Computed values

La5P4Sb (C2/m), neutral V_La defect (next to 6 P), pure-element reservoirs, 30-atom supercell / HSE06 (remark: doubtful: it includes the strain energy of another functional's geometry) / formation enthalpy: 7.99 eV
NaMnBi (P4/nmm), neutral V_Bi defect, pure-element reservoirs, 24-atom supercell / mBEEF (remark: doubtful: it includes the strain energy of another functional's geometry) / formation enthalpy: 2.54 eV
Ca2Zn2As3 (P-1), neutral As-on-Ca antisite (10-fold site), 28-atom cell, from the pure elements / r2SCAN+D3(BJ)-ATM / formation enthalpy: 4.54 eV
SnGe8Si3 (Pm), neutral V_Si defect (site 3 of 3), pure-element reservoirs, 24-atom supercell / HSE06 (remark: doubtful: it includes the strain energy of another functional's geometry) / formation enthalpy: 2.65 eV
Ti6V7 (R-3m), neutral Ti vacancy (15-fold site), 52-atom cell, V-rich / r2SCAN+D3(BJ) / formation enthalpy: 3.74 eV
Mn5FeCo6 (Cmmm), neutral V_Mn defect (site 1 of 3), pure-element reservoirs, 36-atom supercell / PET-OMat-S (machine-learned potential) / formation enthalpy: 2.36 eV
Na3TeH (Pm-3m), neutral H vacancy, 40-atom cell, from the pure elements / LDA (remark: doubtful) / formation enthalpy: 1.37 eV
Ge9Si2C (P3m1), neutral Ge vacancy (site 7 of 9), 48-atom cell, from the pure elements / r2SCAN+rVV10 (remark: doubtful: it includes the strain energy of another functional's geometry) / formation enthalpy: 2.17 eV
La5Ga2Sn (I4/mcm), neutral Ga_La defect (14-fold site), pure-element reservoirs, 32-atom supercell / PBEsol / formation enthalpy: 0.19 eV
Zn2BiSbO6 (R-3), neutral V_Zn defect, pure-element reservoirs, 40-atom supercell / PET-OMAD-S (machine-learned potential) / formation enthalpy: 4.28 eV
MgCdIn4O8 (R3m), neutral Mg_In defect (6-fold site), pure-element reservoirs, 28-atom supercell / vdW-DF2 (remark: doubtful: it includes the strain energy of another functional's geometry) / formation enthalpy: -2.19 eV
Ca2ScPd3As4 (P-4m2), neutral Pd vacancy (8-fold site), 40-atom cell, from the pure elements / SevenNet-0 (machine-learned potential) / formation enthalpy: 1.21 eV
BiSb2GaTe6 (P1), neutral Te_Sb defect (site 2 of 2), pure-element reservoirs, 30-atom supercell / r2SCAN+D3(BJ) / formation enthalpy: 0.78 eV
Fe2CoSn (F-43m), neutral Co_Sn defect, pure-element reservoirs, 32-atom supercell / r²SCAN / formation enthalpy: -0.62 eV
HfTiSi2O8 (P3), neutral Si vacancy (site 2 of 2), 36-atom cell, from the pure elements / r²SCAN / formation enthalpy: 14.37 eV
BaPbZr2O6 (Cm), neutral H_i defect, pure-element reservoirs, 30-atom supercell / MACE-MPA-0 (machine-learned potential) / formation enthalpy: 0.32 eV
Ge7Si4C (Cm), neutral V_Si defect (site 3 of 4), pure-element reservoirs, 36-atom supercell / HSE06 (remark: doubtful: it includes the strain energy of another functional's geometry) / formation enthalpy: 2.35 eV
La12Y3Sc (P4/mmm), neutral Y_La defect (site 5 of 5), pure-element reservoirs, 32-atom supercell / PBEsol / formation enthalpy: 0.07 eV
CeCr4Mn3O12 (Im-3), neutral V_Mn defect, pure-element reservoirs, 40-atom supercell / PBEsol (remark: not the ground state) / formation enthalpy: 1.78 eV
Y3In3Ga2N8 (Pm), neutral V_N defect (site 5 of 8), pure-element reservoirs, 32-atom supercell / r²SCAN / formation enthalpy: 2.04 eV
In5Bi2Te (Fmm2), neutral Bi_Te defect, pure-element reservoirs, 32-atom supercell / r2SCAN+D3(BJ) / formation enthalpy: 0.62 eV
YAgZrS4 (Imma), neutral V_Y defect, pure-element reservoirs, 28-atom supercell / PET-OMAD-S (machine-learned potential) / formation enthalpy: 8.97 eV
Sc2InN3 (C2/c), neutral Sc vacancy (site 1 of 2), 36-atom cell, from the pure elements / PBEsol (remark: doubtful) / formation enthalpy: 9.38 eV
Mo6CoPt (P4/mmm), neutral V_Mo defect (next to 8 Mo and 4 Pt), pure-element reservoirs, 32-atom supercell / PBEsol / formation enthalpy: 2.19 eV